{"compound": "amorphous SiO2 with 4.1×10¹⁴ OH/cm²", "system": "reaction O-H* + HfCp(NMe2)3 → O-Hf(C5H5)(NMe2)2* + HNMe2 (HfCp(NMe2)3 = (cyclopentadienyl)tris(dimethylamido)hafnium) at a full inhibitor layer of butanoic acid (bound by nPrCOOH + OH* → C4H7O2* + H2O; 3.4 per nm²), 1.45 nm² supercell", "method": "HSE06-D3(BJ)//r²SCAN+rVV10", "remark": "not checked against measurements; one patch of a glass that a learned potential made; the separated products may be too high; the slab has a lower form", "net reaction energy with reactants and products at infinite separation [eV]": 0.10}
{"compound": "amorphous multicomponent oxide with In, Ga and Zn cations in a mole ratio of 2:2:1", "system": "Ga atom (neighbours O at 1.83, 1.86, 1.91, 1.94 and 2.19 Å; nearest metal Ga at 2.86 Å), no defects, quench #4", "method": "r2SCAN", "remark": "not checked against measurements; a learned potential made the glass", "ΔEB(Ga 1s, initial state) with respect to the pristine-film Ga average [eV]": -0.18}
{"compound": "amorphous-phase Ta2O5", "system": "one H2O molecule", "method": "transition-state theory on PBE0-D3(BJ) on r²SCAN+rVV10 geometries", "remark": "not checked against measurements; a learned potential made the glass; for the intact gas, which may also react with the glass; uncertain by an order of magnitude or more; a real film may be far more permeable; in some cells a lower path may be missing, or the top is approximate, as no saddle converged, or the gas reacts beyond the saddle, or one of the path's saddles is unconfirmed, so the barrier may be too low", "lg P at 200 °C (permeability P in mol/(m·s·Pa), dilute permeant, median over 5 cells)": -26.8, "lg P at 400 °C (permeability P in mol/(m·s·Pa), dilute permeant, median over 5 cells)": -23.4}
{"compound": "InGaZnO4 with an amorphous structure", "system": "O atom (bonded to 3 In; 3.21 Å from the defect) at interstitial H (charge -1; as H on metal; nearest metals Zn at 1.6 Å, Ga at 1.8 Å, Ga at 2.7 Å, In at 3.1 Å and Ga at 3.3 Å)", "method": "LAK on r²SCAN geometries", "remark": "such values missed their lab check; a learned potential made the glass; usually not the lowest form at this charge", "NQCC C_Q for ¹⁷O [MHz]": 5.15}